Simulation summary

ZnO containing 10^18.3 Li atoms/cm³, grown at 700 °C and anion richness 0 (0 = anion-poor, 1 = anion-rich) by VASP (PBEsol) -> position of the Fermi level at 300 K 0.645 eV, acceptor level E<sub>A</sub> 0.234 eV, common logarithm of the compensating charge per cubic centimetre 18.3, log₁₀ of the solubility C<sub>sol</sub> in cm⁻³ 20.19, solute supersaturation Δμ -0.744 eV
GeO<sub>2</sub> doped to 10^16.3 cm⁻³ with gallium, grown at 600 °C in 10^−5 bar of hydrogen with the anion chemical potential a fraction 1 of the way from the anion-poor to the anion-rich limit, and subsequently annealed at 600 °C by HSE (33% exact exchange) defect energies in mass-action equations (remark: hydrogen from H2 or its compound with the anion, whichever gives it the lower chemical potential) -> position of the Fermi level at 300 K 0.644 eV
GaN containing 10^15.6 Mg atoms/cm³, grown at 750 °C and anion richness 1 (0 = anion-poor, 1 = anion-rich) by our DFT code (r2SCAN) -> position of the Fermi level at 300 K 0.268 eV
AlN doped to 10^16 cm⁻³ with magnesium, grown at 1100 °C in 10^−1 bar of hydrogen with the anion chemical potential a fraction 0.8 of the way from the anion-poor to the anion-rich limit, and subsequently annealed at 800 °C by our DFT code (r2SCAN) (remark: hydrogen from H2 or its compound with the anion, whichever gives it the lower chemical potential) -> position of the Fermi level at 300 K 0.282 eV, solute supersaturation Δμ -1.10 eV